| Formula | System | Functional | Remark | Oxygen-17 quadrupolar coupling C_Q [MHz] | EFG tensor asymmetry |
|---|---|---|---|---|---|
| low-density amorphous InGaZnO4 (4.75 g/cm³) | O atom (bonded to 2 In, 1 Ga and 1 Zn at 1.92 to 2.25 Å), undefected host, quenched structure no. 4 | r²SCAN | such values missed their lab check; a learned potential made the glass | 2.47 | 0.17 |